{"compound": "ZnInPS (11-20) surface", "space_group": "R3m", "system": "4.0 Å film", "method": "DFT-HSE06", "average nearest-neighbor distance ⟨d_NN⟩ [Å]": 2.337, "film thickness (nucleus to nucleus) [Å]": 2.752, "smallest interatomic separation [Å]": 2.284}
{"compound": "ordered Hf0.5Zr0.25Ti0.25N (11-20) surface", "space_group": "R-3m", "system": "4.7 Å film", "method": "PBEsol+DMFT", "calculated band gap [eV]": 0.0}
{"compound": "MgTiNi2Sb2", "space_group": "I-42d", "method": "DFT-PBEsol", "ΔE_f [eV/atom]": -0.6}
{"compound": "TlAlPo2 (1 0 1) surface", "space_group": "I4/mcm", "system": "5.4 Å film", "method": "DFT-HSE06", "calculated band gap [eV]": 1.6}
{"compound": "Ga2AlP2As", "space_group": "P1", "system": "neutral missing gallium atom (site 3 of 4), 24-atom cell, from the pure elements", "method": "DFT (LDA)", "remark": "doubtful", "energy of formation [eV]": 3.9}
{"compound": "Ti2Pd3Ag", "space_group": "P4mm", "system": "substitutional cadmium impurity at the silver site, 1 in 4", "method": "DFT-PBEsol", "substitution energy [eV]": -0.2}
{"compound": "Zr2SnPtSe8", "space_group": "P3m1", "system": "neutral missing selenium atom (site 1 of 8), 36-atom cell, from the pure elements", "method": "rev-vdW-DF2", "remark": "doubtful: it includes the strain energy of another functional's geometry", "energy of formation [eV]": 3.1}
{"compound": "Sb2CrS6", "space_group": "C2/m", "method": "r2SCAN+rVV10", "density of electronic states g(E) within roughly 0.2 eV on either side of the Fermi level [states/eV per atom]": 0.311, "near-E_F spin polarization [%]": -23.87, "largest on-site spin moment [μB]": 2.760}
{"compound": "RbAgHgSe2 (0 1 0) surface", "space_group": "C2/m", "system": "6.6 Å film", "method": "HSEsol", "calculated direct band gap [eV]": 1.883}
{"compound": "Pd5Cu3", "space_group": "Cmmm", "system": "Li substituting for Cu (next to 2 Cu and 10 Pd), 1 in 12", "method": "DFT-PBEsol", "substitution energy [eV]": -0.6}
{"compound": "LaAlWO6", "space_group": "P312", "system": "substitutional cerium impurity at the lanthanum site, 1 in 6", "method": "DFT-PBEsol", "remark": "doubtful: the moment doesn't fit the electron count, so bands are partly filled on this k-mesh", "total magnetic moment per cell [μB]": 0.871, "largest on-site spin moment [μB]": 0.801}
{"compound": "manganese(II) selenide", "space_group": "Pmm2", "system": "substitutional chromium impurity at the manganese site (7-fold site), 1 in 12", "method": "DFT-PBEsol", "calculated occupied-unoccupied gap [eV]": 0.000}